Compound; Symmetry; Functional; Remark; Mean electron effective mass [electron masses]
monoclinic calcium tin lead telluride Ca2SnPb3Te6; C2; optB88-vdW; doubtful; 0.16
trigonal Ba2Mg2O2SeTe; P3m1; DFT-PBEsol; -; 0.27
monoclinic HfSiC2; Cm; r2SCAN-L; doubtful; 0.44
AuBS2; I-42d; DFT-HSE06; -; 0.24
Al3BN2P2; P-4m2; DFT-HSE06; -; 0.36
monoclinic Pb3S2Br2; C2/m; DFT-PBEsol; -; 0.30
tetragonal francium rubidium hydride Fr2RbH3; I4/mmm; WC; -; 0.43
rhombohedral lutetium indium gallium nitride Lu2In2GaN5; R-3m; TASK; -; 0.18
triclinic ordered K0.5Rb0.5IBr0.5Cl0.5; P1; MGGAC; doubtful; 1.09
rhombohedral ordered Mg0.4Cd0.2Zn0.4Te; R3m; DFT-r2SCAN; -; 0.14
monoclinic ordered BaGa2Te0.5Se3.5; Pm; DFT-PBEsol; -; 0.33
Sr4BiTe2Br; I4/mmm; HSEsol; doubtful; 0.34